Task: estimate the r2SCAN meta-GGA result for ReTc in P-6m2.
Answer: PDOS(EF) of rhenium 5d orbitals per eV per atom of Re 0.62 and PDOS(EF) of technetium 4d orbitals per eV per atom of Tc 0.80